First-principles data

H_i defect in amorphous In-Ga-Zn oxide, cation ratio In:Ga:Zn = 10:1:1, H attached to In (1.82 Å) and a second In (1.93 Å), 2.72 Å from the closest O, charge state q = -1 by r²SCAN (remark: a learned potential made the glass; this method's wavenumbers just missed their lab check) → highest harmonic wavenumber of H 1608 cm-1, Bader charge of H -0.42 e
N dopant at the O site of amorphous In-Zn-O with cation ratio In:Zn = 2:1, where the host O had one 1.90 Å bond to Zn and two bonds to In of 2.05 and 2.08 Å by HISS (remark: a learned potential made the glass; not checked against measurements, and a related check on crystals missed; a single hole may be bound too weakly; one site in one model; includes a lasting rearrangement of the glass) → effective correlation energy U 0.00 eV
dried amorphous SiO2, with strained, exposed Si and 1.4 free OH per nm², Hf atom (in Cl3Hf; bonded to 3 Cl, and to O of the surface) of reacted HfCl4 (split into Cl3Hf (on O) and Cl (on Si)), coverage 0.69 per nm² by r2SCAN ΔSCF on r2SCAN+rVV10 geometries (remark: not checked against measurements; one small patch, and a learned potential made the glass; the surface is metastable, as it has a lower form; other products may be lower; less sure for a transition metal in a compound) → core-level Hf 4f7/2 binding-energy shift (relative to Hf bonded to 4 Cl in gaseous HfCl4) -0.89 eV, initial-state part of the Hf 4f7/2 shift (relative to Hf bonded to 4 Cl in gaseous HfCl4) -0.33 eV, final-state (screening) part of the Hf 4f7/2 shift (relative to Hf bonded to 4 Cl in gaseous HfCl4) -0.56 eV
the reaction CH2CNH* → CH2CN* + H* on Ni/Si-terminated NiSi(111) by RPBE//rev-vdW-DF2 (remark: the surface itself rearranges) → activation barrier from the adsorbed reactant 1.61 eV, energy of the transition state relative to the gas-phase reactant -0.14 eV
amorphous InGaZnO4 (a-InGaZnO4), In atom (bonded to 6 O; 3.72 Å from the defect) at an O vacancy holding one H (charge +1; as H on metal; the missing O was bonded to 3 In and 1 Zn; nearest metals Zn at 2.1 Å, In at 2.1 Å, In at 2.6 Å, In at 2.8 Å and Ga at 3.0 Å) by r²SCAN (remark: such values missed their lab check, which had only other elements; a learned potential made the glass; the structure isn't a minimum in HSE06) → quadrupole coupling C_Q of ¹¹⁵In 217 MHz, field-gradient asymmetry η 0.39
Ge, Au_i diffusion, path: the lowest for long-range travel, charge +1 by GGA-PBEsol (remark: an unconfirmed saddle) → migration barrier 0.15 eV
SiH2Cl2 on the fluorinated (111) surface of bixbyite In2O3 carrying 3.4 bridging F atoms per nm², coverage 0.56 per nm², reacted: split into SiH2Cl (on O) and Cl (on In), 1 Si-Cl bond opened by rev-vdW-DF2//r2SCAN+rVV10 (remark: not checked against measurements; other products may be lower) → reactive adsorption energy from the gas (negative if exothermic) -1.50 eV
GaAl7N8 (space group Cm), interstitial C, an ordered alloy by r2SCAN with HSE06 band edges (remark: a lower state may be missing) → zero phonon line (hole capture at charge 0) 2.97 eV, relaxation energy (hole capture at charge 0) 1.16 eV, emission width at 300 K (hole capture at charge 0) 0.78 eV